Calculated properties

1. interstitial O near the interface of amorphous Al2O3 on monolayer MoS2, 0.2 Å into the monolayer MoS2 from interface 1, bonded to 1 S at charge 0, bonded to 1 Al + 1 S at charge -2: TASK (remark: one site in one model; shallow levels aren't counted; includes a wider rearrangement of the stack) stable charge state across the band gap of monolayer MoS2 0.00 e